L12 HoAl$_{3}$ by r²SCAN -> formation energy from the elements -0.5 eV per atom
TaSn2 (space group Fddd) by PBEsol -> formation energy from the elements -0.1 eV per atom
Co$_{4}$Zn (space group I4/m, no. 87), (121) slab by r²SCAN -> non-dissociative H$_{2}$O adsorption energy with the r2SCAN functional -0.43 eV
SrPtIn$_{6}$ (space group P4/mmm, no. 123) by r²SCAN+rVV10 -> average volume per atom 25 Å³ per atom